Simulation summary

[r²SCAN+rVV10] amorphous SiO2 with 4.1 OH per nm², band of the antisymmetric Si-Cl stretch of Cl bonded to Si (one mode per cell) at the reacting site before the step O-SiHCl2* + H2O → O-SiHCl(OH)* + HCl (earlier: SiHCl3 binds at O-H and loses Cl as HCl), 1.5 nm² cell (remark: such values missed their lab check in r2SCAN+rVV10; one small patch, and a learned potential made the glass; less sure, as it couples to atoms that were held): ν̃_harm = 578 cm-1, harmonic freq. (deuterated, H → D) = 545 cm-1